rev-vdW-DF2 gives the bond-breaking step that turns adsorbed AlClI2 into adsorbed AlClI plus iodine adatom on Al/Co-terminated CoAl(110) (remark: this method puts whole depositions too far uphill; an adsorbate has partly split; a bond is so stretched that an adsorbate may be little more than its pieces) a ΔrE for separately adsorbed species of -0.47 eV.
optB88-vdW//rev-vdW-DF2 gives cleavage of iodine from surface-bound TaI2, with TaI and I both staying adsorbed, on TaSi2(10-12) terminated by silicon (remark: this method puts whole depositions too far uphill; the surface itself rearranges) a ΔrE for separately adsorbed species of -0.10 eV.
RPBE//rev-vdW-DF2 predicts that the Langmuir–Hinshelwood reaction between Al(CH3CH(CH2)CH3)3* and Ti(CH3)Cl3* giving Al(CH3CH(CH2)CH3)3Cl* and Ti(CH3)Cl2* on an Al-terminated γ-TiAl(110) slab (remark: this method puts whole depositions too far uphill; may include the slab's own magnetism) has a ΔrE for separately adsorbed species of -0.03 eV.
r2SCAN+rVV10 predicts that the reaction O-Sn(NMe2)3* + O → O-Sn(NMe2)2(NMeCH2)* + OH (hydrogen abstraction by a radical; following O-H* + Sn(NMe2)4 → O-Sn(NMe2)3* + HNMe2; the grafted Sn is bonded to one O of the surface) on α-cristobalite SiO2(101) with 4.9 single Si-OH groups per nm² (cell cross-section 1.63 nm² parallel to the surface) (remark: not checked against measurements; other bonds change too) has an energy change on going from the separated reactants to the separated products of -1.12 eV.
rev-vdW-DF2 gives the reaction CH3CH(CH3)O* → CH3C(CH3)O* + H* on Ru(0001) (remark: not checked against measurements) a ΔrE for separately adsorbed species of 0.11 eV.
RPBE//rev-vdW-DF2 predicts that the elementary step *SiH3Cl → *SiH3 + *Cl on tetragonal-phase MoSi2(110) with mixed Mo/Si termination (remark: not checked against measurements) has a ΔrE for separately adsorbed species of -0.18 eV.
r2SCAN+rVV10 gives the reaction C (second layer) + Si (top layer) → C (top layer) + Si (second layer) (direct exchange between the top two layers; the two bonded atoms swap places directly, with no adatom or vacancy to help) on Cl-covered Si(001)-2×1, strained by −3.0% in its plane (2.22 nm² cell) (remark: not checked against measurements) a reaction energy (ΔE_rxn) of 1.53 eV.
rev-vdW-DF2 predicts that C2(ads) → 2 C(ads) on Pt(111) (remark: not checked against measurements) has a ΔrE for separately adsorbed species of -1.22 eV.
rev-vdW-DF2//r2SCAN+rVV10 gives the etch step *ReO + *O → ReO2(g) (the Re is an adatom, and takes O from the terrace) on (0001) surface of rhenium carrying 3.8 O per nm² on the terrace (simulation cell with a 1.05 nm² cross-section parallel to the surface) (remark: not checked against measurements) a reaction energy to the adsorbed products, before desorption of 0.19 eV and a ΔEr to the lowest-energy adsorbed product found of -0.29 eV.
RPBE//rev-vdW-DF2 gives the reaction cyclo[CCHCH(O)CHCHCH]* + O* → cyclo[CCCH(O)CHCHCH]* + OH* on Ir(211) (remark: not checked against measurements) a ΔrE for separately adsorbed species of 0.18 eV.
RPBE//rev-vdW-DF2 predicts that the loss of one H atom from adsorbed CH3NH2 to the Mo(110) surface, leaving CH3NH* and H* (remark: not checked against measurements) has a ΔrE for separately adsorbed species of -0.60 eV.
r2SCAN+rVV10//rev-vdW-DF2 predicts that the loss of one H atom from adsorbed CH2CNH to the Cu(111) surface, leaving CH2CN* and H* (remark: not checked against measurements) has a ΔrE for separately adsorbed species of -0.09 eV.
rev-vdW-DF2 on r2SCAN+rVV10 geometries gives the reaction Si-H + HF → Si-F + H2 of one molecule with one Si-H bond in silicon-rich amorphous SiN:H containing 13 at.% hydrogen (modeled as Si52N56H16) (one typical 1.48 Å Si–H bond, bonded neighbours: 1 H and 3 N for the target Si, 1 Si for the outgoing H) (remark: the same calculation in r2SCAN+rVV10 missed its lab check on reaction energies; the glass is a bond-switching model) a reaction energy (relative to the gas-phase molecule and pristine glass, by-product in the gas phase, negative if exothermic) of -1.37 eV.
HSE06-D3(BJ)//r2SCAN+rVV10 predicts that the etch step (*NH)(*O)SiF2 + HF(g) + HF(g) → (*O)SiF3···*NH2 + HF(g) (HF adding across the Si-N back bond, with a second HF as the proton's relay; once the site has reacted with 1 HF) on Si2N2O (amorphous, surface groups per nm²: 1.7 NH2, 3.4 OH, 3.4 NH) (initial-state bond distances at the Si site: 1.58 and 1.60 Å to F, 1.62 Å to O, 1.68 Å to N, surface cell of 1.18 nm²) (remark: not checked against measurements; its edge-sharing tetrahedra may be unusually reactive; one patch of a glass that a learned potential made; one site of one small amorphous model; the surface is metastable, as it has a lower form) has a ΣE(isolated products) − ΣE(isolated reactants) of -0.28 eV, a reaction energy before product desorption (relative to isolated reactants) of -0.86 eV and a desorption energy of the gas-phase product of 0.58 eV.
optB88-vdW//rev-vdW-DF2 gives the conversion of surface-bound SiHN(C(CH3)(NCH(CH3)2))(CH(CH3)2) to surface-bound SiN(C(CH3)(NCH(CH3)2))(CH(CH3)2) plus one hydrogen adatom on the nickel/silicon-terminated (111) face of NiSi (remark: not checked against measurements; the surface itself rearranges) a ΔrE for separately adsorbed species of -0.74 eV.
optB88-vdW//rev-vdW-DF2 predicts that the reaction AlH(CH3)2Cl* + NiCl* → AlH(CH3)Cl* + Ni(CH3)Cl* on Al/Ni-terminated NiAl(110) (remark: this method puts whole depositions too far uphill) has a ΔrE for separately adsorbed species of -0.69 eV.
optB88-vdW//rev-vdW-DF2 gives the elementary step cyclo[CH(O)CHCHCHCH]* + O* -> cyclo[CCH(O)CHCHCH]* + OH* on the Rh(211) surface (remark: not checked against measurements) a ΔrE for separately adsorbed species of 0.00 eV.
RPBE//rev-vdW-DF2 gives Mo(NH2)Br4(ad) → Mo(NH2)Br3(ad) + Br(ad) on β-Mo2N(001) (Mo/N-terminated) (remark: this method puts whole depositions too far uphill) a ΔrE for separately adsorbed species of -0.66 eV.
rev-vdW-DF2//r2SCAN+rVV10 predicts that the reaction O-H* + HfCl4 → O-HfCl3* + HCl on amorphous Al2O3 film surface with an areal OH density of 7.2/nm² (cell footprint 1.11 nm²) (remark: not checked against measurements; one patch of a glass that a learned potential made; other bonds change too; the slab has a lower form) has a ΔEr for forming the adsorbed products from the non-interacting reactants of -1.34 eV, a ΔEr for non-interacting reactants going to non-interacting products of -1.12 eV and a desorption energy of the gaseous by-product of 0.22 eV.
HSE06-D3(BJ)//r2SCAN+rVV10 with a CCSD(T) cluster correction predicts that the reaction Cl* + H* → HCl(g) (recombinative desorption; both atoms leave one Si atom) with both atoms from the first of two neighbouring top atoms that aren't dimerised (SiH-Cl and SiH-H) on otherwise H-passivated Ge(001)-2×1 surface with Si as the topmost atomic layer (cell cross-section 2.56 nm² parallel to the surface) (remark: not checked against measurements) has a reaction energy to the separated products of 2.54 eV, a reaction energy to the adsorbed products, before desorption of 2.38 eV and a desorption energy of the gaseous product of 0.16 eV.
rev-vdW-DF2 on r2SCAN+rVV10 geometries predicts that the reaction Si-N + H2 → Si-H + H-N of one molecule with one Si-N bond in H-containing amorphous SiBCN (8 at.% H, simulated as Si28B24N54C8H10) (for one 1.82 Å bond chosen for a low-energy transition state, attacked Si bonded to 4 N, leaving N bonded to 1 B and 2 Si at 78° and 136° to that bond) (remark: the same calculation in r2SCAN+rVV10 missed its lab check on reaction energies; the glass is a bond-switching model; other bonds change too; this glass's gap and easiest reactions may be those of defects; the molecule splits at another bond first) has a reaction energy relative to the gas-phase molecule and the pristine glass (negative = exothermic) of 0.50 eV.
r2SCAN on r2SCAN+rVV10 geometries gives the reaction Si-N + H2 → Si-H + H-N of one molecule with one Si-N bond in a-SiCN:H with 39 at.% H (modeled as Si36N22C28H54) (at one 1.77 Å bond picked for a low product, with the attacked Si bonded to 1 H, 1 N and 2 C, and the leaving N to 1 H and 2 Si at angles of 114° and 121° to the bond) (remark: the same calculation in r2SCAN+rVV10 missed its lab check on reaction energies; the glass is a bond-switching model) a reaction energy relative to the gas-phase molecule and the pristine glass (negative = exothermic) of -0.72 eV.
rev-vdW-DF2 on r2SCAN+rVV10 geometries predicts that the reaction La-O + NH3 → La-NH2 + H-O of one molecule with one La-O bond in amorphous LaAlO3 network (at one 2.37 Å bond picked for a low product, with the attacked La bonded to 6 O, and the leaving O to 4 La at angles of 96°, 115° and 138° to the bond) (remark: the same calculation in r2SCAN+rVV10 missed its lab check on reaction energies; a learned potential made the glass; other bonds change too; the search is unsure in glasses with a metal; the attacked bond doesn't fully break) has a reaction energy relative to the gas-phase molecule and the pristine glass (negative = exothermic) of -0.53 eV.
r2SCAN+rVV10 predicts that the reaction P (second layer) + Si (top layer) → P (top layer) + Si (second layer) (direct exchange between the top two layers; the two bonded atoms swap places directly, with no adatom or vacancy to help) on clean strained Si(001)-(2×1), ε∥ = +3.0% (cell cross-section 2.51 nm² parallel to the surface) (remark: not checked against measurements; a bare dimer is flat rather than buckled in some state; on this stretched face a flat dimer may be lower) has a reaction energy (ΔE_rxn) of -0.74 eV.